DFT results

HBr adsorbed on W(110) was studied in detailed balance with unit sticking on optB88-vdW//rev-vdW-DF2 (remark: the same calculation in rev-vdW-DF2 missed its lab check on binding energies), where its log10 of the desorption rate constant in s⁻¹ at 200 °C equals 10.0, its log10 of the desorption rate constant in s⁻¹ at 300 °C equals 10.7 and its log10 of the desorption rate constant in s⁻¹ at 400 °C equals 11.2. Within detailed balance with unit sticking on rev-vdW-DF2, C2H6/IrSi(011), Si-terminated, axes b < a < c (remark: this method missed its lab check on binding energies) is found to have a log10 of the desorption rate constant in s⁻¹ at 200 °C of 11.6, a log10 of the desorption rate constant in s⁻¹ at 300 °C of 11.9 and a log10 of the desorption rate constant in s⁻¹ at 400 °C of 12.0. MoOBr2 adsorbed on Mo(321) was studied in detailed balance with unit sticking on RPBE//rev-vdW-DF2 (remark: the same calculation in rev-vdW-DF2 missed its lab check on binding energies; a pose with a barely broken bond is lower; some starts fell apart, so it may be short-lived), where its log10 of the desorption rate constant in s⁻¹ at 200 °C equals -28.7, its log10 of the desorption rate constant in s⁻¹ at 300 °C equals -20.4 and its log10 of the desorption rate constant in s⁻¹ at 400 °C equals -14.6. SiBr3CH3 adsorbed on Si-terminated C54-TiSi2(111) was studied in detailed balance with unit sticking on optB88-vdW//rev-vdW-DF2 (remark: the same calculation in rev-vdW-DF2 missed its lab check on binding energies), where its log10 of the desorption rate constant in s⁻¹ at 200 °C equals 11.2, its log10 of the desorption rate constant in s⁻¹ at 300 °C equals 12.1 and its log10 of the desorption rate constant in s⁻¹ at 400 °C equals 12.7. Within detailed balance with unit sticking on r2SCAN+rVV10//rev-vdW-DF2, BH2OC(CH3)(CHC(CH3)(O)) adsorbed on Ru(0001) (remark: the same calculation in rev-vdW-DF2 missed its lab check on binding energies) is found to have a log10 of the desorption rate constant in s⁻¹ at 200 °C of -16.3, a log10 of the desorption rate constant in s⁻¹ at 300 °C of -10.0 and a log10 of the desorption rate constant in s⁻¹ at 400 °C of -5.6. Al(CH3CH(CH2)CH3)2(Me-AMD) adsorbed on the Al/Rh-terminated RhAl(110) surface (Me-amd: N,N'-dimethylacetamidinate) was studied in detailed balance with unit sticking on r2SCAN+rVV10//rev-vdW-DF2 (remark: the same calculation in rev-vdW-DF2 missed its lab check on binding energies), where its log10 of the desorption rate constant in s⁻¹ at 200 °C equals -2.9, its log10 of the desorption rate constant in s⁻¹ at 300 °C equals 1.4 and its log10 of the desorption rate constant in s⁻¹ at 400 °C equals 4.4. Within detailed balance with unit sticking on rev-vdW-DF2, H2O adsorbed on Rh(211) (remark: this method missed its lab check on binding energies) is found to have a log10 of the desorption rate constant in s⁻¹ at 200 °C of 8.3, a log10 of the desorption rate constant in s⁻¹ at 300 °C of 9.3 and a log10 of the desorption rate constant in s⁻¹ at 400 °C of 10.0. Within detailed balance with unit sticking on r2SCAN+rVV10//rev-vdW-DF2, H2(ads) on the mixed Mo–Si termination of tetragonal MoSi2(110) (remark: the same calculation in rev-vdW-DF2 missed its lab check on binding energies) is found to have a log10 of the desorption rate constant in s⁻¹ at 200 °C of 7.7, a log10 of the desorption rate constant in s⁻¹ at 300 °C of 8.9 and a log10 of the desorption rate constant in s⁻¹ at 400 °C of 9.7. adsorbed Al(C2H5)Cl2 on Al-terminated θ-CuAl2(001) was studied in detailed balance with unit sticking on optB88-vdW//rev-vdW-DF2 (remark: the same calculation in rev-vdW-DF2 missed its lab check on binding energies), where its log10 of the desorption rate constant in s⁻¹ at 200 °C equals -0.7, its log10 of the desorption rate constant in s⁻¹ at 300 °C equals 2.4 and its log10 of the desorption rate constant in s⁻¹ at 400 °C equals 4.6. Within detailed balance with unit sticking on RPBE//rev-vdW-DF2, Si2H6 bound to the Si-terminated (210) face of TiSi (unit cell with b < c < a) (remark: the same calculation in rev-vdW-DF2 missed its lab check on binding energies; an adsorbate has partly split) is found to have a log10 of the desorption rate constant in s⁻¹ at 200 °C of 9.4, a log10 of the desorption rate constant in s⁻¹ at 300 °C of 10.9 and a log10 of the desorption rate constant in s⁻¹ at 400 °C of 11.9. CH3CH(CH3)CH(CH3)CH3 adsorbate on RuAl(100), Al-terminated was studied in detailed balance with unit sticking on r2SCAN+rVV10//rev-vdW-DF2 (remark: the same calculation in rev-vdW-DF2 missed its lab check on binding energies), where its log10 of the desorption rate constant in s⁻¹ at 200 °C equals 10.7, its log10 of the desorption rate constant in s⁻¹ at 300 °C equals 11.5 and its log10 of the desorption rate constant in s⁻¹ at 400 °C equals 12.1. Within detailed balance with unit sticking on r2SCAN+rVV10//rev-vdW-DF2, TaCl4 adsorbate on Al3Ta(110), Al-terminated (remark: the same calculation in rev-vdW-DF2 missed its lab check on binding energies; the program warned about an electronic state) is found to have a log10 of the desorption rate constant in s⁻¹ at 200 °C of -17.1, a log10 of the desorption rate constant in s⁻¹ at 300 °C of -11.0 and a log10 of the desorption rate constant in s⁻¹ at 400 °C of -6.7. Within detailed balance with unit sticking on r2SCAN+rVV10//rev-vdW-DF2, SiH3I adsorbate on TaSi2(10-12), Si-terminated (remark: the same calculation in rev-vdW-DF2 missed its lab check on binding energies) is found to have a log10 of the desorption rate constant in s⁻¹ at 200 °C of 11.5, a log10 of the desorption rate constant in s⁻¹ at 300 °C of 12.1 and a log10 of the desorption rate constant in s⁻¹ at 400 °C of 12.5. Al(CH3)BrCl adsorbed at the Al-terminated γ-TiAl(110) surface was studied in detailed balance with unit sticking on rev-vdW-DF2 (remark: this method missed its lab check on binding energies), where its log10 of the desorption rate constant in s⁻¹ at 200 °C equals -0.6, its log10 of the desorption rate constant in s⁻¹ at 300 °C equals 2.5 and its log10 of the desorption rate constant in s⁻¹ at 400 °C equals 4.6. Within detailed balance with unit sticking on r2SCAN+rVV10//rev-vdW-DF2, CH3NCH2 adsorbate on Al3Ti(110), Al-terminated (remark: the same calculation in rev-vdW-DF2 missed its lab check on binding energies) is found to have a log10 of the desorption rate constant in s⁻¹ at 200 °C of 3.6, a log10 of the desorption rate constant in s⁻¹ at 300 °C of 6.1 and a log10 of the desorption rate constant in s⁻¹ at 400 °C of 7.8. CH4/Co(0001) was studied in detailed balance with unit sticking on r2SCAN+rVV10//rev-vdW-DF2 (remark: the same calculation in rev-vdW-DF2 missed its lab check on binding energies), where its log10 of the desorption rate constant in s⁻¹ at 200 °C equals 11.1, its log10 of the desorption rate constant in s⁻¹ at 300 °C equals 11.2 and its log10 of the desorption rate constant in s⁻¹ at 400 °C equals 11.2. Within detailed balance with unit sticking on r2SCAN+rVV10//rev-vdW-DF2, Ni/Si-terminated NiSi(111) with adsorbed SiF2 (remark: the same calculation in rev-vdW-DF2 missed its lab check on binding energies; some starts fell apart, so it may be short-lived) is found to have a log10 of the desorption rate constant in s⁻¹ at 200 °C of -9.3, a log10 of the desorption rate constant in s⁻¹ at 300 °C of -4.8 and a log10 of the desorption rate constant in s⁻¹ at 400 °C of -1.7. Within detailed balance with unit sticking on rev-vdW-DF2, H2/Pt(111) (remark: this method missed its lab check on binding energies) is found to have a log10 of the desorption rate constant in s⁻¹ at 200 °C of 11.6, a log10 of the desorption rate constant in s⁻¹ at 300 °C of 11.6 and a log10 of the desorption rate constant in s⁻¹ at 400 °C of 11.5. EtCpH adsorbed on Co/Si-terminated CoSi2(110) (EtCpH: 1-ethylcyclopentadiene) was studied in detailed balance with unit sticking on r2SCAN+rVV10//rev-vdW-DF2 (remark: the same calculation in rev-vdW-DF2 missed its lab check on binding energies), where its log10 of the desorption rate constant in s⁻¹ at 200 °C equals -0.2, its log10 of the desorption rate constant in s⁻¹ at 300 °C equals 3.3 and its log10 of the desorption rate constant in s⁻¹ at 400 °C equals 5.8. SiH2Br2 adspecies on the Si termination of tetragonal WSi2(112) was studied in detailed balance with unit sticking on optB88-vdW//rev-vdW-DF2 (remark: the same calculation in rev-vdW-DF2 missed its lab check on binding energies), where its log10 of the desorption rate constant in s⁻¹ at 200 °C equals 11.2, its log10 of the desorption rate constant in s⁻¹ at 300 °C equals 12.0 and its log10 of the desorption rate constant in s⁻¹ at 400 °C equals 12.5. BH3/Ni(111) was studied in detailed balance with unit sticking on rev-vdW-DF2 (remark: this method missed its lab check on binding energies), where its log10 of the desorption rate constant in s⁻¹ at 200 °C equals -7.4, its log10 of the desorption rate constant in s⁻¹ at 300 °C equals -3.2 and its log10 of the desorption rate constant in s⁻¹ at 400 °C equals -0.3. atomic F adsorbed on Ir(211) was studied in detailed balance with unit sticking on rev-vdW-DF2 (remark: this method missed its lab check on binding energies), where its log10 of the desorption rate constant in s⁻¹ at 200 °C equals -30.3, its log10 of the desorption rate constant in s⁻¹ at 300 °C equals -22.5 and its log10 of the desorption rate constant in s⁻¹ at 400 °C equals -17.0. Al/Ir-terminated IrAl(110) with adsorbed HCN was studied in detailed balance with unit sticking on rev-vdW-DF2 (remark: this method missed its lab check on binding energies), where its log10 of the desorption rate constant in s⁻¹ at 200 °C equals 4.0, its log10 of the desorption rate constant in s⁻¹ at 300 °C equals 6.2 and its log10 of the desorption rate constant in s⁻¹ at 400 °C equals 7.7. Within detailed balance with unit sticking on RPBE//rev-vdW-DF2, SiO adsorbed on RhSi(011) (MnP type, b < a < c setting) with Si termination (remark: the same calculation in rev-vdW-DF2 missed its lab check on binding energies) is found to have a log10 of the desorption rate constant in s⁻¹ at 200 °C of -8.3, a log10 of the desorption rate constant in s⁻¹ at 300 °C of -4.0 and a log10 of the desorption rate constant in s⁻¹ at 400 °C of -1.0.